Calculated properties

According to r2SCAN, orthorhombic SrInGaO4 (Pmn2_1) has a volumetric mass density of 6.59 g/cm³ and a cohesive energy of 4.91 eV atom⁻¹. At the r²SCAN+rVV10 level, tetragonal Be4P2S (P4_2/nmc) shows a shear modulus of 76 GPa and a tensile modulus of 181 GPa. At the HSE06 level, triclinic Ba4Fe5Ga3O16 (P1) shows a computed direct band gap of 4.68 eV, a volumetric mass density of 4.93 g/cm³ and a decomposition energy ΔEd (compound minus competing phases) of 6 meV/atom. According to r²SCAN+rVV10, monoclinic Na4MgWO6 (C2) has a formation energy per atom of -2.33 eV atom⁻¹. At the r2SCAN level, triclinic Zn2Ru2O5 (P1) (remark: the magnetic order is undecided) shows a net magnetization of 0.01 Bohr magnetons per atom. At the r2SCAN level, tetragonal ZrTa2Zn (P4/mmm) shows a net magnetization of 0.00 Bohr magnetons per atom. According to r2SCAN, rhombohedral Mg3Ru2In5 (R-3m) has an atomic volume of 23.6 Å³ per atom. At the PBEsol level, cubic Fe3ZnAl4 (Im-3m) shows a shear modulus of 101 GPa and a tensile modulus of 252 GPa.